Computed values

PBEsol+DMFT run on trigonal S2 Se2 Ti1 V1 (P-3m1, no. 164), lattice parameters set to HfVS2Se2 values finished: calculated band gap E_g = 0.00 eV